r2SCAN+rVV10 run on Ir(111) (one adatom), added Ir atom (originally bonded to 3 Ir) carrying 2 hfac, cell area 1.59 nm² finished: Ir Bader charge = 1.08 e, sum of the Bader charges of the ligands = -2.21 e, outward shift of the Ir atom = 0.55 angstrom, shortest surface bond of the Ir atom = 2.58 angstrom, CN of Ir to the surface (remaining bonds, excluding ligands) = 1
r2SCAN meta-GGA run on hafnia (HfO2) (space group #29), Ir_Hf center finished: Q_Bader(Ir), q = +3 = 2.33 e, Q_Bader(Ir), q = +2 = 2.26 e, Q_Bader(Ir), q = 0 = 1.78 e, Q_Bader(Ir), q = -1 = 1.42 e, Q_Bader(Ir), q = -3 = 0.57 e
r2SCAN meta-GGA run on zinc-blende Ge0.5Si0.5, Ir_Si center finished: Q_Bader(Ir), q = +1 = -0.66 e, Q_Bader(Ir), q = 0 = -0.73 e, Q_Bader(Ir), q = -1 = -0.79 e
r2SCAN meta-GGA run on β-silicon carbide, Ir_C center finished: Q_Bader(Ir), q = +1 = -2.27 e
r2SCAN meta-GGA run on B-tantala, Ir_Ta center finished: Q_Bader(Ir), q = +4 = 2.67 e, Q_Bader(Ir), q = +3 = 2.56 e, Q_Bader(Ir), q = +2 = 2.46 e, Q_Bader(Ir), q = +1 = 2.34 e, Q_Bader(Ir), q = 0 = 2.15 e, Q_Bader(Ir), q = -1 = 1.93 e
r2SCAN meta-GGA run on disilicon dinitride oxide (Si2ON2) (space group #36), Ir_Si center (remark: this charge state isn't settled) finished: Q_Bader(Ir), q = -1 = 1.15 e
r2SCAN meta-GGA run on aluminum nitride (AlN), Ir_Al center finished: Q_Bader(Ir), q = +2 = 1.31 e, Q_Bader(Ir), q = +1 = 1.08 e, Q_Bader(Ir), q = 0 = 0.80 e, Q_Bader(Ir), q = -1 = 0.47 e, Q_Bader(Ir), q = -2 = -0.03 e, Q_Bader(Ir), q = -3 = -0.60 e